Simulation summary

formula, system, method, remark, theoretical mean energy of the majority-spin W d level in the gap (above the valence band edge) [eV], theoretical bottom of the majority-spin W d level in the gap (above the valence band edge) [eV], theoretical top of the majority-spin W d level in the gap (above the valence band edge) [eV], filling of the majority-spin W d level in the gap [%], share on W of the majority-spin W d level in the gap [%]
Zn2SnO4 (P4122) with W on 12.5% of the Zn sites (3.1×10²¹ cm⁻³), "periodic array of neutral dopants, site beside 6 O, at the undoped r2SCAN lattice, site symmetry 2, no spin-orbit coupling", TASK on r²SCAN geometries, not checked against measurements; the valence band edge is ill-defined, 2.59, 2.17, 2.81, 100, 78